First-principles data

MACE-MPA-0 (machine-learned potential) run on Ba3 Cu4 Pb1 Te8 in I4mm, #107 finished: enthalpy of formation = -0.75 eV atom⁻¹
DFT (LDA) run on Al1 In1 La1 in Pnma, #62 (remark: doubtful: it includes the strain energy of another functional's geometry) finished: enthalpy of formation = -0.49 eV atom⁻¹
N12 run on Ag1 S2 Y1 in P2/m, #10 (remark: doubtful: it includes the strain energy of another functional's geometry) finished: enthalpy of formation = -1.22 eV atom⁻¹
BLYP run on IrGaO4 in I41md (remark: doubtful: it includes the strain energy of another functional's geometry) finished: enthalpy of formation = -1.22 eV atom⁻¹
r2SCAN+rVV10 run on Ge2O3 in R-3, sheet, 1 layer finished: enthalpy of formation = -1.62 eV atom⁻¹
MACE-MPA-0 (machine-learned potential) run on Cl4 O2 Pd3 Pt1 in C2/m, #12 finished: enthalpy of formation = -0.51 eV atom⁻¹
WC run on Ca4InSnGe4 in P4/m (remark: doubtful: it includes the strain energy of another functional's geometry) finished: enthalpy of formation = -0.60 eV atom⁻¹
DFT-PBEsol run on Al5 Ni1 in P4/mmm, #123 finished: enthalpy of formation = -0.21 eV atom⁻¹
DFT-r2SCAN run on MnFe2CoNi2 in P4mm (remark: doubtful: it includes the strain energy of another functional's geometry) finished: enthalpy of formation = 0.05 eV atom⁻¹
PET-OMat-S+D3(BJ) (machine-learned potential) run on Cl5 Cu1 Li4 in R3m, #160 finished: enthalpy of formation = -1.76 eV atom⁻¹
DFT-HSE06 run on Bi1 Pt1 S1 in P2₁3, #198 (remark: doubtful: it includes the strain energy of another functional's geometry) finished: enthalpy of formation = -0.37 eV atom⁻¹
MACE-MPA-0 (machine-learned potential) run on Cd5 Se7 Zn2 in R3m, #160 finished: enthalpy of formation = -0.64 eV atom⁻¹
DFT-HSE06 run on MgAs2 in Pna21 finished: enthalpy of formation = -0.40 eV atom⁻¹
rVV10 run on Bi1 Sb1 Se1 Te2 in R3̄m, #166 finished: enthalpy of formation = -0.24 eV atom⁻¹
DFT-PBEsol run on Fr6Rb2Cu5Ag3 in Fmmm finished: enthalpy of formation = 0.50 eV atom⁻¹
DFT-r2SCAN run on H6 Li1 Na2 Rh1 in Fm3̄m, #225 finished: enthalpy of formation = -0.44 eV atom⁻¹
r2SCAN+SOC run on Mg5Pt6Al in Immm (remark: doubtful: it includes the strain energy of another functional's geometry) finished: enthalpy of formation = -0.92 eV atom⁻¹
AM05 run on Cu2HgSiTeS3 in Cm (remark: doubtful: it includes the strain energy of another functional's geometry) finished: enthalpy of formation = -0.26 eV atom⁻¹
DFT-PBEsol run on Ga1 Pt1 V1 in I4mm, #107 finished: enthalpy of formation = -0.47 eV atom⁻¹
r2SCAN-L run on Al1 Ti2 in P6₃/mmc, #194 (remark: doubtful: it includes the strain energy of another functional's geometry) finished: enthalpy of formation = -0.34 eV atom⁻¹
PET-OMat-S (machine-learned potential) run on HfZrPt12Ag2 in I4/mmm finished: enthalpy of formation = -0.56 eV atom⁻¹
DFT-r2SCAN run on Hf2 S1 Se5 Zr1 in Cm, #8 (remark: doubtful: it includes the strain energy of another functional's geometry) finished: enthalpy of formation = -1.61 eV atom⁻¹
DFT-PBEsol run on MgSc2Ni in P4/mmm finished: enthalpy of formation = -0.28 eV atom⁻¹
DFT-r2SCAN run on Cu3 Ge2 La1 in P6₃/mmc, #194 finished: enthalpy of formation = -0.39 eV atom⁻¹